Calculated properties

crystal & symmetry & method & result \\
\hline
intermetallic MgAu$_{12}$In$_{3}$ & P4/mmm, No. 123 & r2SCAN & smallest gold–gold separation d$_{min}$ 2.89 angstrom; d$_{NN}$(Mg–Au) 2.89 angstrom; d$_{NN}$(Au–In) 2.95 angstrom \\
Co2WGa & P4/mmm & r2SCAN & d$_{NN}$(Co–Ga) 2.49 angstrom; d$_{NN}$(Co–W) 2.62 angstrom \\
Ag5In3 & Cmmm & r2SCAN & d$_{NN}$(Ag–In) 2.91 angstrom; smallest silver–silver separation d$_{min}$ 2.98 angstrom \\
ferroelectric RDP & Fdd2, No. 43 & r2SCAN & d$_{NN}$(H–O) 1.03 angstrom; d$_{NN}$(P–O) 1.51 angstrom; d$_{NN}$(Rb–O) 2.93 angstrom \\
CaSi(PO$_{4}$)$_{2}$ & C2/m, No. 12 & r2SCAN & d$_{NN}$(P–O) 1.50 angstrom; d$_{NN}$(Si–O) 1.72 angstrom; d$_{NN}$(Ca–O) 2.41 angstrom \\
Cu$_{3}$NiCl$_{8}$ (copper nickel chloride) & C2/m, No. 12 & r2SCAN+U+rVV10 & d$_{NN}$(Cu–Cl) 2.28 angstrom; d$_{NN}$(Ni–Cl) 2.36 angstrom \\
Cu$_{2}$(HF)$_{2}$(HF$_{2}$)F$_{2}$ & C2/c, No. 15 & r2SCAN+U & d$_{NN}$(H–F) 1.05 angstrom; d$_{NN}$(Cu–F) 2.01 angstrom \\
RbBa$_{2}$ReO$_{6}$ (rubidium barium rhenium oxide) & P2$_{1}$/c, No. 14 & r2SCAN & d$_{NN}$(Re–O) 1.88 angstrom; d$_{NN}$(Ba–O) 2.62 angstrom; d$_{NN}$(Rb–O) 2.71 angstrom \\
Li$_{2}$Cd$_{3}$Br$_{8}$ (lithium cadmium bromide) & C2/m, No. 12 & r2SCAN+rVV10 & d$_{NN}$(Li–Br) 2.50 angstrom; d$_{NN}$(Cd–Br) 2.73 angstrom \\
Na$_{2}$MoF$_{8}$ (sodium molybdenum fluoride) & P1, No. 1 & r2SCAN & d$_{NN}$(Mo–F) 1.88 angstrom; d$_{NN}$(Na–F) 2.21 angstrom \\
NbRh4Zn3 & P4/mmm & r2SCAN & d$_{NN}$(Rh–Zn) 2.61 angstrom; d$_{NN}$(Nb–Rh) 2.64 angstrom \\
CsHB$_{2}$P$_{2}$O$_{9}$ & P2$_{1}$/c, No. 14 & r2SCAN & d$_{NN}$(H–O) 1.04 angstrom; d$_{NN}$(B–O) 1.41 angstrom; d$_{NN}$(P–O) 1.49 angstrom; d$_{NN}$(Cs–O) 3.13 angstrom \\